Compound & Space group & System & Functional & Remark & Result \\
\hline
CuLuSSe & C2/m & - & PET-OMAD-S (machine-learned potential) & - & volume per atom 20.3 Å^3/atom \\
CaCdMg2SeTe3 & Cmcm & - & r2SCAN & - & E_form -1.11 eV per atom \\
NiPdSi4Ti2 & Pm & uniaxial strain ∥ [010]: -2.4% & BEEF-vdW & - & electronic DOS in a window of about ±0.2 eV centered on the Fermi energy 0.438 states/eV per atom; strain energy E_s 1.270 meV/atom; uniaxial normal stress (compression negative) 0.264 GPa \\
AuCa2In4Li & Amm2 & cell parameters taken from Sr2LiAuIn4 & HSEsol+SOC & - & theoretical E_gap 0.00 eV \\
SiSn3 & Imm2 & under 1 GPa pressure & GFN1-xTB (tight binding) & doubtful: this method may have relaxed the cell to another structure than the given one & volume per atom 28.7 Å^3/atom \\
BCSi2Ti6 & C2/m & under biaxial strain of +1% in the (001) plane & MACE-MPA-0 (machine-learned potential) & - & strain energy E_s 2.277 meV/atom; average in-plane stress (σ_xx + σ_yy)/2 (tensile > 0) 2.651 GPa \\
Cu2O4PdPt & P2/m & - & r²SCAN+rVV10 & - & electronic DOS in a window of about ±0.2 eV centered on the Fermi energy 0.737 states/eV per atom \\
FeCoPt6 & I4/mmm & - & rMS-RPBEl & doubtful: it includes the strain energy of another functional's geometry & E_form -0.18 eV per atom \\
C8H6F3NO & P-1 & under 4.5 GPa pressure & r²SCAN+D3(BJ) & without LO-TO splitting & ω_max(Γ) 3458 cm⁻¹ \\
Br4CuSr & I4/mcm & - & SevenNet-0 (machine-learned potential) & - & softest optical mode frequency at q = 0 (negative if unstable) 34.27 cm⁻¹ \\
CdSn3Se4 & R-3m & - & r2SCAN & doubtful: the gap is so narrow that the bands may be crossed or inverted & theoretical direct gap E_g,dir 0.052 eV \\
BiHKTl & P3m1 & - & PBEsol & - & volume per atom 28.9 Å^3/atom \\